{"formula": "ReWS3Se", "case": "freestanding sheet", "xc": "r2SCAN meta-GGA", "electronic density of states near the Fermi level (within about 0.4 eV) [states/eV per atom]": 0.391}
{"formula": "AlTi2C MAX phase", "xc": "r2SCAN meta-GGA", "electronic density of states near the Fermi level (within about 0.4 eV) [states/eV per atom]": 0.363}
{"formula": "PtTi3", "sg": "Pm-3n", "case": "Cd-on-Ti substitution, 4.17% Cd", "xc": "vdW-DF-C09", "electronic density of states near the Fermi level (within about 0.4 eV) [states/eV per atom]": 1.177}
{"formula": "WV3", "sg": "Fm-3m", "case": "neutral vanadium vacancy (next to 8 V), 32-atom cell", "xc": "DFT (PBEsol)", "electronic density of states near the Fermi level (within about 0.4 eV) [states/eV per atom]": 1.318}
{"formula": "CuAu2", "sg": "I4/mmm", "case": "Hg-on-Au substitution, 1 in 18", "xc": "PBEsol+D3(BJ)-ATM", "electronic density of states near the Fermi level (within about 0.4 eV) [states/eV per atom]": 0.269}
{"formula": "Y2La16Mg9", "sg": "C2/m", "case": "close pair", "xc": "r2SCAN+SOC", "electronic density of states near the Fermi level (within about 0.4 eV) [states/eV per atom]": 1.152}
{"formula": "Pd3Te4", "sg": "C2/m", "xc": "SCAN+rVV10", "electronic density of states near the Fermi level (within about 0.4 eV) [states/eV per atom]": 0.412}
{"formula": "AuRu2La5", "sg": "Fmmm", "case": "neutral Ru vacancy, 32-atom cell", "xc": "HSE03", "electronic density of states near the Fermi level (within about 0.4 eV) [states/eV per atom]": 0.876}
{"formula": "YAuSi", "sg": "P-6m2", "case": "neutral Si vacancy, 36-atom cell", "xc": "r2SCAN+SOC", "electronic density of states near the Fermi level (within about 0.4 eV) [states/eV per atom]": 0.490}
{"formula": "Cu5Si", "sg": "P-62m", "case": "neutral Cu vacancy (next to 10 Cu and 2 Si), 36-atom cell", "xc": "DFT-LDA", "electronic density of states near the Fermi level (within about 0.4 eV) [states/eV per atom]": 0.329}
{"formula": "CuSr2O3", "sg": "Immm", "case": "H-on-O substitution (next to 1 Cu), 1 in 15", "xc": "HSE06 hybrid DFT", "remark": "doubtful: the run may have ended in a false, metastable or unconverged electronic or spin state", "electronic density of states near the Fermi level (within about 0.4 eV) [states/eV per atom]": 0.092}
{"formula": "HfTe3", "sg": "P-1", "xc": "HSE12s", "electronic density of states near the Fermi level (within about 0.4 eV) [states/eV per atom]": 0.255}